Computed values

Calculations on gaseous Mo(C2H4)⁺ (sextet, cation of: (ethylene)molybdenum) with r2SCAN-D4//ωB97X-D3(BJ) yield an E_elec(S = 3/2) − E_elec(S = 5/2) of 0.57 eV.